NaLa2TaO6 (P21/c) was studied in DFT (r2SCAN), where its magnetization M equals 0.00 Bohr magnetons per atom.

AgCd2AlS4 (Pmn21) was studied in r2SCAN+rVV10, where its magnetization M equals 0.00 Bohr magnetons per atom.

Within DFT (r2SCAN), Sr3Ti2O7 (P4/mmm) is found to have a magnetization M of 0.00 Bohr magnetons per atom.

Within DFT (r2SCAN), CuPt-ordered InGaAs2 (R3m) is found to have a magnetization M of 0.00 Bohr magnetons per atom.

InSb2Te4 (R-3m) was studied in r2SCAN+rVV10, where its magnetization M equals 0.00 Bohr magnetons per atom.

Within r2SCAN+rVV10, Na2Li8Cu19 (P-3m1) is found to have a magnetization M of 0.00 Bohr magnetons per atom.

AgCu3Cl4 (I-42m) was studied in DFT (r2SCAN), where its magnetization M equals 0.00 Bohr magnetons per atom.

Be3Ga2Si6O18 (C2) was studied in DFT (r2SCAN), where its magnetization M equals 0.00 Bohr magnetons per atom.

chalcopyrite CuGaTe2 (I-42d) was studied in DFT (r2SCAN), where its magnetization M equals 0.00 Bohr magnetons per atom.

Within hybrid DFT (HSE06), LiNbO3-type ZnGeO3 (R3c) is found to have a magnetization M of 0.00 Bohr magnetons per atom.

Be2Ta3N4 (P63/mmc) was studied in DFT (r2SCAN), where its magnetization M equals 0.00 Bohr magnetons per atom.

Within HSE06+D3, Au4PaSb3P8F48 (P-1) is found to have a magnetization M of 0.00 Bohr magnetons per atom.

Within DFT (r2SCAN), Hf5Nb2C6O2 (R-3m) is found to have a magnetization M of 0.00 Bohr magnetons per atom.

Within DFT (r2SCAN), Ti2Fe3Al (P63/mmc) is found to have a magnetization M of 0.59 Bohr magnetons per atom.

In3Se4S (Cm) was studied in r2SCAN+rVV10 (remark: the magnetic order is undecided), where its magnetization M equals 0.12 Bohr magnetons per atom.

Ca5Sb4O15 (P-3c1) was studied in hybrid DFT (HSE06), where its magnetization M equals 0.00 Bohr magnetons per atom.

Within r2SCAN+rVV10, Zn(N3)2 (P21/c) is found to have a magnetization M of 0.00 Bohr magnetons per atom.

Within DFT (r2SCAN), Ti2Ge (I4/mmm) is found to have a magnetization M of 0.00 Bohr magnetons per atom.

GdTiSiO5 (P-1) was studied in r2SCAN+U, where its magnetization M equals 0.00 Bohr magnetons per atom.

Ta5O11Cl2 (Amm2) was studied in r2SCAN+D4, where its magnetization M equals 0.00 Bohr magnetons per atom.

Within DFT (r2SCAN), LaPaO4 (Pbcm) is found to have a magnetization M of 0.00 Bohr magnetons per atom.

KBaSiTe3 (C2/m) was studied in DFT (r2SCAN), where its magnetization M equals 0.00 Bohr magnetons per atom.

LiCaCuAl (F-43m) was studied in DFT-PBEsol, where its magnetization M equals 0.00 Bohr magnetons per atom.

Within DFT (r2SCAN), GeOs4Te7 (R3) is found to have a magnetization M of 0.00 Bohr magnetons per atom.